formula, space group, case, method, remark, result
"dried amorphous SiO2 with 1.4 × 10¹⁴ free OH/cm² and strained, exposed surface Si", -, "reaction AsH3 → AsH2* + H* (opening one of the surface's Si-O bonds), surface cell area 1.45 nm², p = 10 Pa", transition-state theory on r²SCAN+rVV10, "this method missed its lab check on sticking probabilities; one patch of a glass that a learned potential made; the product can fall back, so it assumes a further step that takes 1 s; the slab has a lower form; with estimated vibrations", "log10 of the net rate per site in s⁻¹ at 150 °C, for this reaction in the absence of competing ones -10.9; log10 of the net rate per site in s⁻¹ at 250 °C, for this reaction in the absence of competing ones -8.7; log10 of the net rate per site in s⁻¹ at 350 °C, for this reaction in the absence of competing ones -7.6; log10 of the net rate per site in s⁻¹ at 450 °C, for this reaction in the absence of competing ones -7.8"
WN, #221, molybdenum at the tungsten position (Mo_{W}), r2SCAN meta-GGA, -, Bader charge on Mo 1.36 e; magnetic moment on the Mo atom 0.0 μB; relaxation volume ΔV_rel -0.5 Å^3; nearest Mo–N separation 2.05 Å
gaseous Ir(CO)2(NO), -, name: dicarbonyl(nitrosyl)iridium, ωB97M-V//ωB97X-D3(BJ), not checked against measurements, vertical ionization energy 8.86 eV; adiabatic ionisation potential (AIP) 8.38 eV; vertical electron affinity 1.92 eV; adiabatic electron affinity 2.13 eV; negative-ion vertical detachment energy 2.35 eV
TiN, #225, "close-packed B-type step (triangular microfacet) on the N-terminated (111) surface, stepped (221) surface, 8.6 Å terraces separated by unreconstructed monolayer-high steps, edge termination favored by PBEsol at the middle of the chemical potential range, least coordinated site N with 3 neighbors, 0.67 N atoms per period short of the bulk-plus-terrace count", r²SCAN+rVV10 on rescaled PBEsol geometries, this method missed its lab check; the unreconstructed terrace may be unstable against steps, step-edge formation energy per repeat (Δμ at the centre of the window between the elemental limits) -210 meV; step energy per unit length at chemical potentials midway between the pure-element limits -70.3 meV/Å; step energy per repeat unit under Ti-rich conditions (Δμ_Ti = 0 relative to elemental Ti) -1574 meV; step energy per repeat unit under N-rich conditions (Δμ_N = 0 relative to elemental N) 1153 meV
cleavage of free SnClI⁺ into SnCl and I with the charge retained on the I fragment, -, -, ωB97M-V//ωB97X-D3(BJ), not checked against measurements, E_diss at 0 K 3.74 eV
H-terminated Ge(111) (one H per surface Ge atom), -, "etch step (*Ge)3GeH + H2O(g) + NH3(g) → (*Ge)3Ge(OH) + H2(g) + NH3(g) (H2O replacing H, with NH3 as the proton's relay), simulation cell of 1.25 nm²", transition-state theory on HSE06-D3(BJ)//r²SCAN+rVV10 with a CCSD(T) cluster correction, r2SCAN+rVV10 missed its lab check on barriers, log base 10 of the per-second reaction rate constant of the adsorbed species at 25 °C -17.2; log base 10 of the per-second reaction rate constant of the adsorbed species at 250 °C -5.4; log base 10 of the per-second reaction rate constant of the adsorbed species at 600 °C 0.8
bare non-crystalline InGaZnO4, -, "C atom (in C6H15InN; bonded to 3 H and In) of reacted (3-dimethylaminopropyl)dimethylindium (split into C6H15InN (on O) and CH3 (on In)), θ = 0.86 nm⁻²", PBEsol ΔSCF on r²SCAN+rVV10 geometries, "its lab check passed, but had no case like this; one small patch, and a learned potential made the glass; other products may be lower", BE(C 1s) relative to E_vac of the surface prior to adsorption (single-line experimental calibration) 289.62 eV
NiSi, #62, zinc at the silicon position (Zn_{Si}), RPBE + defect scattering theory, not checked against measurements, direction-averaged residual resistivity per atomic percent in the dilute limit 3.49 μΩ cm per at.%
gas-phase silylation Ir(EtCp)(chd) + SiH4 → Ir(SiH3)(chd) + EtCpH, -, "EtCpH: 1-ethylcyclopentadiene, chd: 1,3-cyclohexadiene", r²SCAN-D4//ωB97X-D3(BJ), not checked against measurements, ΔH_r(T = 298 K) 193.7 kJ mol⁻¹
silicon at the Σ5 (310)[001] symmetric tilt grain boundary in fcc copper, -, areal solute density 1/0.81 nm⁻², r2SCAN meta-GGA, not checked against measurements, "E_seg^FS (substitutional site in bulk Cu → most stable site on either fracture surface, negative = bound) -0.47 eV"
B4 Al0.83Sc0.17N with 4.17% cation deficiency and 4.17% nitrogen deficiency in the form of charge-compensating vacancies, -, "fully relaxed, single Al38Sc8N46 SQS", HSE06 hybrid DFT, -, a-axis lattice parameter 3.205 Å; cell length c 4.951 Å
tetragonal (P42/nmc) Hf0.5Zr0.5O2 with Lu on 12.5% of the cation sites and Nb on 12.5% of the cation sites, -, "stress-free, one quasi-random Hf12Zr12Lu4Nb4O64 cell", DFT-LDA, not checked against measurements, mean electronic dielectric constant 5.47